We ran r2SCAN+rVV10 on single-layer α-In$_2$Se$_3$-structured AlInSe$_3$ with atomic planes Se/Al/Se/In/Se from the bottom up (relative to the polar form with its fourfold metal at the bottom, AbCaB form (both metals sixfold, middle anion centred), on the polar lattice) (remark: not checked against measurements) and found that its ΔE$_{tot}$ w.r.t. the polar polymorph is 335.28 meV per 5-atom cell.